Simulation summary

* C [Fd-3m], Mg on C's site, charge -2, no free-carrier scattering: r2SCAN + T-matrix and Boltzmann transport (remark: this method missed its lab check on dopants that give free carriers) phononic thermal conductivity at room temperature with 1 × 10¹⁷ defects per cubic centimeter 2320 W/mK, phononic thermal conductivity at room temperature with 1 × 10¹⁸ defects per cubic centimeter 2170 W/mK, phonon thermal conductivity at room temperature and a defect density of 1 × 10¹⁹ cm⁻³ 1520 W/mK, lattice thermal conductivity at room temperature for a defect concentration of 1 × 10²⁰ cm⁻³ 649 W/mK, κ_ph (T = 300 K, n_def = 1 × 10²¹ cm⁻³) 234 W/mK
* c-silicon, Ta on a lattice site, charge state q = 0, spin S = 1/2, defect density 1×10²⁰ cm⁻³: HSE06 (partly with r2SCAN force constants) + T-matrix and Boltzmann transport (remark: the same calculation in r2SCAN missed its lab check; leaves out scattering by the defect's spin or reorientation; rough, as its electronic state depends on the k-points) κ_ph at room temperature for a 20 nm phonon-boundary scattering length 12.5 W/mK, κ_ph at room temperature for a 100 nm phonon-boundary scattering length 22.2 W/mK, κ_ph at room temperature for a 1000 nm phonon-boundary scattering length 30.5 W/mK
* β-silicon nitride, Fe substitutional on Si, charge state -1, 5 unpaired electrons, free-carrier scattering neglected, defect concentration 1 × 10²⁰ cm⁻³, directionally averaged: r2SCAN + T-matrix and Boltzmann transport (remark: this method missed its lab check on dopants that give free carriers; the defect's scattering is probably a little low; leaves out scattering by the defect's spin or reorientation; this method makes the pure crystal's conductivity far too high) lattice thermal conductivity at room temperature with defect scattering from force-constant changes only 122 W/mK
* wurtzite GaN [P63mc], Zn on Ga's site, charge -1, no free-carrier scattering, 1e20 defects/cm³, averaged over directions: r2SCAN + T-matrix and Boltzmann transport (remark: this method missed its lab check on dopants that give free carriers; the defect's scattering is probably a little low) κ_ph at room temperature for a 20 nm phonon-boundary scattering length 18.9 W/mK, κ_ph at room temperature for a 100 nm phonon-boundary scattering length 48.9 W/mK, κ_ph at room temperature for a 1000 nm phonon-boundary scattering length 109 W/mK
* ZB indium(III) phosphide, Ag substitutional on In, charge state -2, free-carrier scattering neglected: PBEsol (partly with r2SCAN force constants) + T-matrix and Boltzmann transport (remark: the same calculation in r2SCAN missed its lab check on dopants that give free carriers; the defect's scattering is probably a little low; the change in the bonds probably reaches beyond the atoms calculated) phononic thermal conductivity at room temperature with 1 × 10¹⁷ defects per cubic centimeter 51.0 W/mK, phononic thermal conductivity at room temperature with 1 × 10¹⁸ defects per cubic centimeter 50.3 W/mK, phonon thermal conductivity at room temperature and a defect density of 1 × 10¹⁹ cm⁻³ 44.5 W/mK, lattice thermal conductivity at room temperature for a defect concentration of 1 × 10²⁰ cm⁻³ 27.6 W/mK, κ_ph (T = 300 K, n_def = 1 × 10²¹ cm⁻³) 13.7 W/mK
* 4H-silicon carbide, Co substitutional on C, 4H polytype, Co displaced from the quasi-cubic C site into a vacancy-interstitial-like configuration, q = +1, defect density 1e20 cm^-3, without phonon-carrier scattering: r2SCAN + T-matrix and Boltzmann transport (remark: this method missed its lab check on dopants that give free carriers; the defect's scattering is probably a little low) phonon thermal conductivity normal to the c-axis at room temperature 137 W/mK, c-axis lattice thermal conductivity κ_L at room temperature 130 W/mK
* bixbyite indium(III) oxide [No. 206], Mo substitutional on In, In site with C2 symmetry, charge state +3, free-carrier scattering neglected, defect concentration 1 × 10²⁰ cm⁻³: HSE06 (partly with r2SCAN force constants) + T-matrix and Boltzmann transport (remark: the same calculation in r2SCAN missed its lab check on dopants that give free carriers) κ_L (300 K, defect mass perturbation only) 12.7 W/mK
* magnesia [No. 225], Cr substitutional on Mg, 1 × 10^20 defects per cm^3, each with charge +1 and 3 unpaired electrons, no phonon scattering by free carriers: r2SCAN + T-matrix and Boltzmann transport (remark: this method missed its lab check on dopants that give free carriers; the defect's scattering is probably a little low; leaves out scattering by the defect's spin or reorientation) κ_ph at room temperature for a 20 nm phonon-boundary scattering length 18.3 W/mK, κ_ph at room temperature for a 100 nm phonon-boundary scattering length 29.7 W/mK, κ_ph at room temperature for a 1000 nm phonon-boundary scattering length 40.3 W/mK